Simulation summary

wurtzite AlN, Ca(Al)–Mg(Al), charge +1, spin 3/2, about Cs symmetry, nucleus: Al with 4 N at 1.86 to 1.91 Å, 3.91 Å from the atom with the most spin, mean of 2 alike by DD-PBE0 on HSE06 geometries (remark: a state with opposed spins is lower; the ground state is unsure; the isotropic part lacks core polarization) -> isotropic ²⁷Al hyperfine coupling a -9.25 MHz, axial ²⁷Al hyperfine coupling b (A∥ = a + 2b) 0.32 MHz
α-Al₂O₃, point defect Irᵢ, charge +2, spin 1/2, about Ci symmetry, nucleus: Al with 6 O at 1.78 to 2.15 Å, 2.29 Å from the atom with the most spin, mean of 2 alike by PBEsol on HSE06 geometries (remark: the isotropic part lacks core polarization) -> isotropic ²⁷Al hyperfine coupling a -6.31 MHz, axial ²⁷Al hyperfine coupling b (A∥ = a + 2b) 0.89 MHz